DFT results

Q: What does r2SCAN with semicore states give for an O atom (bonded to 1 In and 2 Zn at 1.84 to 2.03 Å) in amorphous InGaZnO4 (cooled at 270 K/ps) (defect-free, quenched sample 3) (remark: such values missed their lab check; a learned potential made the glass)?
A: The quadrupole coupling C_Q of ¹⁷O is 4.10 MHz.